[vdW-DF-cx] tetragonal Ga2IrRuLa [I-4m2] (remark: doubtful: it includes the strain energy of another functional's geometry): formation enthalpy = -0.54 eV atom⁻¹
[PET-OMat-S (machine-learned potential)] cubic Cu3Pt [Pm-3m], Nb at the Pt position (Nb_Pt), 1 in 8: substitution energy E_sub = 1.54 eV
[PET-OMat-S (machine-learned potential)] orthorhombic Ga6PdNi3Ca [Amm2]: volume per atom = 15.7 Å³ per atom
[HSE06] In4P3As [R3m], (11-20) surface, 4.2 Å film: surface formation energy = 0.50 J m⁻²